Simulation summary

r2SCAN run on hieratite (K2SiF6) finished: compression modulus = 25 GPa